Q: What does r²SCAN give for PaPuVO₆ (space group P3̄1c)?
A: The magnitude of the Pu spin magnetic moment with spin-orbit coupling is 3.66 μB, the magnitude of the V spin magnetic moment with spin-orbit coupling is 1.33 μB and the net spin moment μS from a spin-orbit calculation is 5.83 μB per formula unit.

Task: estimate the r²SCAN result for Fe2Pd4Pt (space group Immm).
Answer: magnitude of the Fe spin magnetic moment with spin-orbit coupling 3.40 μB

Task: estimate the r2SCAN+U result for Rb₃UI₂Br₆ (space group C2/m).
Answer: magnitude of the U spin magnetic moment with spin-orbit coupling 1.22 μB and net spin moment μS from a spin-orbit calculation 0.94 μB per formula unit

Q: What does r²SCAN give for GdBi2O4Br (space group P4/mmm)?
A: The magnitude of the Gd spin magnetic moment with spin-orbit coupling is 6.86 μB.

Q: What does r²SCAN give for Ta₂V₄In₃C₃ (space group C2/c)?
A: The magnitude of the V spin magnetic moment with spin-orbit coupling is 0.46 μB.

Q: What does r2SCAN+rVV10 give for Tl₂CuHgI₆ (space group C2/m)?
A: The magnitude of the Cu spin magnetic moment with spin-orbit coupling is 0.31 μB.

Q: What does r²SCAN give for VNi₁₄Sb (space group P4/mmm)?
A: The magnitude of the V spin magnetic moment with spin-orbit coupling is 0.89 μB and the net spin moment μS from a spin-orbit calculation is 5.66 μB per formula unit.

Task: estimate the r2SCAN+U result for CrSnF₄ (space group C2/c).
Answer: magnitude of the Cr spin magnetic moment with spin-orbit coupling 3.12 μB

Task: estimate the r2SCAN+rVV10 result for KUOS₂ (space group P2₁/m).
Answer: magnitude of the U spin magnetic moment with spin-orbit coupling 0.74 μB

Q: What does r2SCAN+rVV10 give for Zn2NpI8 (space group C2/m)?
A: The magnitude of the Np spin magnetic moment with spin-orbit coupling is 3.05 μB.

Task: estimate the r2SCAN+U result for FePtPaO₆ (space group P3̄1c).
Answer: magnitude of the Fe spin magnetic moment with spin-orbit coupling 4.02 μB

Task: estimate the r2SCAN+rVV10 result for PaI₃Br (space group C2/m).
Answer: magnitude of the Pa spin magnetic moment with spin-orbit coupling 0.93 μB

Q: What does r²SCAN give for V₃Cr₂Au (space group P4/mmm)?
A: The magnitude of the Cr spin magnetic moment with spin-orbit coupling is 1.73 μB and the net spin moment μS from a spin-orbit calculation is 1.69 μB per formula unit.

Q: What does r2SCAN+rVV10 give for Rb₂NpPuSe₄ (space group P2/m)?
A: The magnitude of the Np spin magnetic moment with spin-orbit coupling is 3.58 μB, the magnitude of the Pu spin magnetic moment with spin-orbit coupling is 4.69 μB and the net spin moment μS from a spin-orbit calculation is 8.72 μB per formula unit.

Task: estimate the r2SCAN+U+rVV10 result for Cs2TlMnCl6 (space group Fm-3m).
Answer: magnitude of the Mn spin magnetic moment with spin-orbit coupling 4.27 μB

Q: What does r²SCAN give for CeY2PuO8 (space group Pmmm)?
A: The magnitude of the Pu spin magnetic moment with spin-orbit coupling is 2.01 μB.

Q: What does r2SCAN+rVV10 give for RbKPuBr₆ (space group P3̄1c)?
A: The magnitude of the Pu spin magnetic moment with spin-orbit coupling is 3.81 μB and the net spin moment μS from a spin-orbit calculation is 3.86 μB per formula unit.

Q: What does r²SCAN give for NpCu₅Al₇ (space group Imm2)?
A: The magnitude of the Np spin magnetic moment with spin-orbit coupling is 3.46 μB.

Task: estimate the r2SCAN+U result for Rb2FeIF6 (space group I4/mmm).
Answer: magnitude of the Fe spin magnetic moment with spin-orbit coupling 4.01 μB

Q: What does r2SCAN+U give for Cs₃NpBr₆ (space group P2₁/c)?
A: The magnitude of the Np spin magnetic moment with spin-orbit coupling is 3.65 μB and the net spin moment μS from a spin-orbit calculation is 3.88 μB per formula unit.

Task: estimate the r2SCAN+rVV10 result for americium dibromide (space group Pnma).
Answer: magnitude of the Am spin magnetic moment with spin-orbit coupling 6.47 μB and net spin moment μS from a spin-orbit calculation 6.87 μB per formula unit

Q: What does r²SCAN give for ScCoPtSn (space group F-43m)?
A: The magnitude of the Co spin magnetic moment with spin-orbit coupling is 1.77 μB, the magnitude of the Pt spin magnetic moment with spin-orbit coupling is 0.20 μB and the net spin moment μS from a spin-orbit calculation is 1.93 μB per formula unit.

Task: estimate the r2SCAN+rVV10 result for Cs₂CeThSe₄ (space group P2/m).
Answer: magnitude of the Ce spin magnetic moment with spin-orbit coupling 1.11 μB

Task: estimate the r²SCAN result for Ti4CrSb2 (space group I4/mcm).
Answer: magnitude of the Ti spin magnetic moment with spin-orbit coupling 0.20 μB, magnitude of the Cr spin magnetic moment with spin-orbit coupling 0.77 μB and net spin moment μS from a spin-orbit calculation 0.28 μB per formula unit